First-principles data

When La substituting for Hf at the 180° domain wall on (010) in ferroelectric orthorhombic (Pca2_1) Hf₀.₅Zr₀.₅O₂ (with the tetragonal pattern kept and the polar layers in register, cations ordered in planes that alternate along c, charge -1, defect at (0, 0, 0) of the non-polar parent's cell, one defect per 53 Å² of wall, wall moving with oxygen staying in its cation tetrahedron) is calculated with LDA on r²SCAN+rVV10 geometries (remark: not checked against measurements; the wall slides freely from some places; a well on the path isn't counted; uncorrected for its images' field, which can attract the wall), the overall activation energy for the domain wall to cross the defect, easier direction is 0.343 eV and the largest overall uphill energy for the domain wall to get past the defect, harder of the two directions is 0.599 eV.
When a pair of B and Sc atoms, each substituting for Al, at the 180° domain wall on the (101̄0) plane of wurtzite AlN (the zigzag inversion boundary IDB*, charge 0, defect at (0.333, 0.667, 0) and (-0.333, 0.333, -0.5) of the non-polar parent's cell, one defect per 93 Å² of wall, wall moving held flat) is calculated with PBEsol on r²SCAN+rVV10 geometries (remark: not checked against measurements), the overall activation energy for the domain wall to cross the defect, easier direction is 2.992 eV, the largest overall uphill energy for the domain wall to get past the defect, harder of the two directions is 3.069 eV and the activation energy for motion of an equal area of pristine domain wall is 2.868 eV.